Within r2SCAN, hcp Ru(0001) under a thin melt-quenched Al2O3 layer (layer of 49 atoms per nm², mean of 2 samples, 101 Å² surface cell) (remark: a learned potential made the layer) is found to have a mean interatomic distance of bonded Ru–Al pairs linking added atoms and substrate of 2.85 Å and a mean interatomic distance of bonded Ru–O pairs linking added atoms and substrate of 2.13 Å.